Calculated properties

With SevenNet-0 (machine-learned potential), we obtain for In2AlAs3 (P3m1) a B_0 of 50 GPa.